First-principles data

| Compound | System | Functional | Remark | Quadrupole coupling C_Q of ¹⁷O [MHz] |
|---|---|---|---|---|
| amorphous InGaZnO₄ quenched at 3 K/ps | O atom (bonded to 1 Ga and 2 Zn; 2.41 Å from the defect) at an O vacancy holding one H (charge -1; as H on metal; the missing O was bonded to 2 In and 1 Ga; nearest metals Ga at 1.5 Å, In at 1.8 Å, In at 2.3 Å, Zn at 3.1 Å and Zn at 3.2 Å) | LAK on r2SCAN geometries | such values missed their lab check; a learned potential made the glass; it may ionize in a larger cell; metals trap two of the electrons, and in HSE06 such forms are almost never as stable as charge +1 | 4.70 |
| amorphous In-Ga-Zn oxide (In:Ga:Zn = 2:1:1) | O atom (bonded to 2 In, 1 Ga and 1 Zn at 1.94 to 2.23 Å), defect-free, quenched sample 4 | LAK on r2SCAN geometries | such values missed their lab check; a learned potential made the glass | 1.89 |
| amorphous In-Ga oxide (In:Ga = 3:1) | O atom (bonded to 3 In and 1 Ga; 3.58 Å from the defect) at interstitial H (charge -1; as H on metal; nearest metals In at 1.8 Å, In at 1.9 Å, Ga at 3.1 Å, In at 3.2 Å and In at 3.4 Å) | LAK on r2SCAN geometries | such values missed their lab check; a learned potential made the glass; usually not the lowest form at this charge; includes a lasting rearrangement of the glass | -2.50 |